Simulation summary

Task: estimate the r²SCAN result for interstitial H at the C54-TiSi₂(010)/Si(001) interface (0.67×10¹⁴ per cm²) (remark: the contact is strongly strained; an idealized interface; this method failed its lab check).
Answer: E(impurity at interface) − E(impurity in bulk Si) -1.65 eV and ΔE_seg from C54-TiSi₂ -0.40 eV

Task: estimate the r²SCAN+rVV10 result for the interface between Ir (001) and YAlO₃ (100).
Answer: interfacial separation 1.90 angstrom

Q: What does r²SCAN+rVV10 with HSE06 band edges give for R-3m BaTiF6(01-12) on F-43m CdSe(110)?
A: The valence-band edge of BaTiF₆ above that of CdSe is -4.42 eV and the conduction-band edge of BaTiF₆ above that of CdSe is 0.83 eV.

Q: What does r²SCAN give for the Hf₂Ga/AlN (101̄0) contact?
A: The interfacial energy σ is 1.61 J/m².

Q: What does r²SCAN+rVV10 give for the interface between Pd (001) and W-terminated W₂B (001)?
A: The interfacial separation is 2.15 angstrom.

Q: What does r²SCAN with HSE06 band edges give for the Sc₃In/ZnO (0001̄) contact (remark: this method failed its lab check)?
A: The Φ_Bn is -0.38 eV and the Φ_Bp is 2.88 eV.

Task: estimate the r²SCAN+rVV10 result for P63/mmc WS2(0001) on Pmc21 AlGaN2(100) [wurtzite (11-20)].
Answer: work of separation 0.37 J/m², smallest cross-interface atomic separation 3.03 angstrom and interface dipole -0.23 eV

Task: estimate the r²SCAN+rVV10 result for a rhombohedral HgIn (101̄4)/L10 MnPt (110) junction.
Answer: work of separation 2.41 J/m², smallest cross-interface atomic separation 2.75 angstrom and work function of HgIn minus that of MnPt -0.38 eV